Simulation summary

PET-OMAD-S (machine-learned potential) predicts that Nb₆MoRu (space group I4/mmm) has a B0 of 180 GPa.